Simulation summary

an As vacancy near the interface of Al2O3 on As-terminated In0.5Ga0.5As(001), 6.8 Å into the In0.5Ga0.5As from interface 1, the upper As-terminated (001) face of In0.5Ga0.5As against Al2O3, at a site bonded to 2 Ga + 2 In
functional: HSE06
remark: one site in one model; one charge is only metastable; this method missed its lab check
optical (vertical) defect level for charge 0 → +1, referenced to the valence band edge of In0.5Ga0.5As: 0.30 eV
lattice relaxation energy following the vertical 0 → +1 transition: 0.46 eV
ΔQ between the relaxed geometries of charge states +1 and 0: 5.9 amu^½ Å